Computed values

With r2SCAN meta-GGA, we obtain for AgCrI$_{6}$Rb$_{2}$ in P$\bar{3}$m1, trigonal (spin-restricted) an energy relative to the ferromagnetic start of 2939 meV per Cr atom. With HSE06 hybrid DFT, we obtain for AsGe$_{2}$P$_{2}$SbZn$_{2}$ in P1, triclinic (using the Zn$_{2}$Sn$_{2}$AsP$_{2}$Sb cell parameters) a calculated band gap of 0.64 eV. Calculations on As$_{2}$La$_{2}$Ni$_{2}$SiSn in P4mm, tetragonal with PET-OMat-S (machine-learned potential) (remark: without LO-TO splitting) yield a highest zone-center phonon of 363 cm⁻¹. With HSE06 hybrid DFT, we obtain for Cd$_{2}$HgPbSe$_{4}$ in Ama2, orthorhombic a formation energy of -0.53 eV per atom.